Crystal & Space group & Functional & Remark & Energy of formation [eV/atom] \\
\hline
GeKO5Ta & C2/c, No. 15 & optB88-vdW & doubtful: it includes the strain energy of another functional's geometry & -2.54 \\
Cs2KRbAu2P2 & Pm & DFT-PBEsol & - & -0.46 \\
Ba3GeO3S2 & R3m, No. 160 & mBEEF & - & -2.35 \\
CdPb3Se4 & C2/m, No. 12 & AM05 & doubtful: it includes the strain energy of another functional's geometry & -0.51 \\